Fe4Ni (I4/mmm), (001) surface, 7.1 Å film by DFT-PBE => specific surface energy 2.48 J/m2
In2GaAlSb4 (Cm, No. 8) by SevenNet-l3i5+D3(BJ) (machine-learned potential) => mean atomic volume 31.7 A^3/atom